[r²SCAN+rVV10] Mn2CdSn (space group I4/mmm): net magnetic moment = 0.00 μB per atom
[r²SCAN+rVV10] MgNb2RuSe6 (space group P-1): density = 6.28 g/cm³, energy above competing phases = 41 meV/atom, cohesive energy = 4.79 eV/atom
[r²SCAN+U] Cu2CdO4 (space group Fd-3m): largest atomic moment = 0.99 μB, magnetisation = 0.59 T, lead of parallel spins over the best other order = 13 meV per magnetic atom
[r²SCAN+U] CuAuCrO5 (space group Pbcm): formation energy = -1.05 eV per atom
[r²SCAN] AlTaO4 (space group Pbcn): formation energy = -3.21 eV per atom
[r²SCAN] Y2In3N5 (space group P63/mmc): density = 7.28 g/cm³, energy above competing phases = 145 meV/atom, cohesive energy = 4.64 eV/atom
[r²SCAN+rVV10] GeS3 (space group P21/c): computed least direct gap = 2.29 eV
[r²SCAN+U] Co3B7O13I (space group R3c): bulk modulus = 155 GPa